DFT results

W(110) (clean surface), reaction CF3C2H4SH → C3H4F3S* + H* (by C-H scission), cell footprint 1.13 nm²
functional: r2SCAN+rVV10
C–H separation at the saddle point for the bond that breaks: 1.51 Å
lower limit on the imaginary-mode wavenumber at the TS: 1091 cm-1

bare Ru(0001), reaction NMe3 → C3H8N* + H* (by C-H scission; NMe3 = trimethylamine), 1.01 nm² cell
functional: r2SCAN+rVV10
C–H separation at the saddle point for the bond that breaks: 1.51 Å
lower limit on the imaginary-mode wavenumber at the TS: 1020 cm-1
zero-point energy difference between the transition state and the separated reactants: -0.13 eV

Mo(110) (clean surface), reaction BuCCH → C6H9* + H* (by C-H scission; BuCCH = 1-hexyne), cell footprint 1.12 nm²
functional: r2SCAN+rVV10
C–H separation at the saddle point for the bond that breaks: 1.40 Å
lower limit on the imaginary-mode wavenumber at the TS: 956 cm-1
zero-point energy difference between the transition state and the separated reactants: -0.18 eV

Cu(111) (clean surface), reaction OctPO3H2 → C8H18O3P* + H* (by C-H scission; OctPO3H2 = octylphosphonic acid), cell footprint 1.48 nm²
functional: r2SCAN+rVV10
remark: crowded by its periodic images
C–H separation at the saddle point for the bond that breaks: 1.83 Å
lower limit on the imaginary-mode wavenumber at the TS: 731 cm-1